{"formula": "the aqueous equilibrium [Y(H2O)8]³⁺ + HO2⁻ ⇌ [Y(HO2)(H2O)6]²⁺ + 2 H2O", "case": "ligand, in any protonation state: peroxide", "xc": "r2SCAN-D4/SMD//B3LYP-D4 with 12 explicit outer waters", "remark": "the same calculation in ωB97M-V/SMD missed its lab check; the method's mean absolute error on like measurements is 1.9 log units", "log10 of the association constant at 25 °C": 5.4}
{"formula": "the aqueous equilibrium [Ce(H2O)8]³⁺ + H2PO4⁻ ⇌ [Ce(H2PO4)(H2O)7]²⁺ + H2O", "case": "ligand, in any protonation state: phosphate", "xc": "r2SCAN-D4/SMD//B3LYP-D4 with no outer waters", "remark": "the same calculation in ωB97M-V/SMD missed its lab check; the method's mean absolute error on like measurements is 8.8 log units; Ce's f orbital was held fixed, which can move it by several kJ/mol", "log10 of the association constant at 25 °C": 5.0}